DFT-HSE06 predicts that CaThO3 in R3c has a net magnetic moment of 0.00 μB/atom. r2SCAN+U predicts that orthorhombic FeKSi₂O₆ in No. 43 has a net magnetic moment of 0.00 μB/atom. DFT-r2SCAN predicts that cubic YOF in No. 216 has a net magnetic moment of 0.00 μB/atom. DFT-r2SCAN gives rhombohedral W₂InKO₈ in No. 148 a net magnetic moment of 0.00 μB/atom. DFT-r2SCAN gives orthorhombic SrB₂C₄ in No. 38 a volume of 12.3 Å³/atom. DFT-r2SCAN predicts that Cs2CaH4 in I4/mmm has a density of 3.15 g/cm³, an energy above competing phases of -5 meV/atom and a cohesive energy of 2.28 eV/atom. DFT-r2SCAN predicts that cubic GaVRu₂ in No. 225 has a density of 10.06 g/cm³, an energy above competing phases of -146 meV/atom, a cohesive energy of 5.58 eV/atom and a states at Fermi level of 0.13 per eV per atom. G0W0 with spin-orbit coupling gives triclinic PdK₄P₂S₈ in No. 2 a calculated band gap of 3.51 eV.